Simulation summary

Compound; Space group; Case; Theory; Remark; Energy of the lowest plasmon for the best-conducting or the mean polarisation [eV]
cubic Ca4PdCd3; Im-3m; wavelength: 532, thickness: 10; PBEsol, for the best-conducting or the mean polarisation; -; 8.39
rhombohedral InZrS2; R-3m; -; r2SCAN, for the best-conducting or the mean polarisation; -; 1.83
trigonal Hf2NBr2; P-3m1; -; r2SCAN+rVV10, for the best-conducting or the mean polarisation; -; 20.76
trigonal BaSrCu2Si2; P-3m1; wavelength: 633, thickness: 10; r2SCAN, for the best-conducting or the mean polarisation; -; 2.97
hexagonal Mg2PtP; P63/mmc; wavelength: 633, thickness: 10; PBEsol, for the best-conducting or the mean polarisation; -; 18.17
orthorhombic YRe2AlC; Cmcm; -; r2SCAN, for the best-conducting or the mean polarisation; above a zero of ε1 at 1.54 eV that is too damped to count; 18.87
tetragonal CuSe; P4/nmm; -; r2SCAN+rVV10, for the best-conducting or the mean polarisation; -; 2.25
hexagonal ScNbB4; P6/mmm; wavelength: 633, thickness: 10; r2SCAN, for the best-conducting or the mean polarisation; above a zero of ε1 at 0.77 eV that is too damped to count; 21.91
tetragonal BaIn3Al; I4mm; wavelength: 250, thickness: 10; PBEsol, for the best-conducting or the mean polarisation; -; 10.53
Li2PtAl; F-43m; -; r2SCAN, for the best-conducting or the mean polarisation; -; 7.74
tetragonal ThPSe; P4/nmm; -; r2SCAN+rVV10, for the best-conducting or the mean polarisation; above a zero of ε1 at 1.84 eV that is too damped to count; 17.44
Fe2P-type Pt2Ge; -; -; r2SCAN, for the best-conducting or the mean polarisation; -; 15.52
SrGe3; Pm-3m; -; r2SCAN, for the best-conducting or the mean polarisation; -; 15.06
tetragonal YPd2Si2; I4/mmm; wavelength: 800, thickness: 10; PBEsol, for the best-conducting or the mean polarisation; above a zero of ε1 at 2.79 eV that is too damped to count; 15.65
ScCoP; Pnma; -; r2SCAN, for the best-conducting or the mean polarisation; above a zero of ε1 at 0.29 eV that is too damped to count; 19.63
orthorhombic CaMg2Pd; Cmcm; -; r2SCAN, for the best-conducting or the mean polarisation; -; 9.06
LuPtSi; Pnma; -; r2SCAN, for the best-conducting or the mean polarisation; -; 17.24
monoclinic Zr2Se2S; C2/m; -; r2SCAN, for the best-conducting or the mean polarisation; -; 19.75
CaPtAl; Pnma; -; r2SCAN, for the best-conducting or the mean polarisation; -; 13.73
tetragonal Li2Ba3Ag2Au2; I4/mmm; wavelength: 530, thickness: 10; PBE, for the best-conducting or the mean polarisation; -; 8.83
orthorhombic NaPbBi; Cmmm; -; r2SCAN+rVV10, for the best-conducting or the mean polarisation; -; 12.77
Cu3Te2Se; Pmmn; -; r2SCAN+rVV10, for the best-conducting or the mean polarisation; -; 2.48
tetragonal Pt4Zn3Ge5; P-4m2; -; r2SCAN, for the best-conducting or the mean polarisation; -; 16.89
NaZn2Bi2; I4/mmm; -; r2SCAN+rVV10, for the best-conducting or the mean polarisation; -; 1.83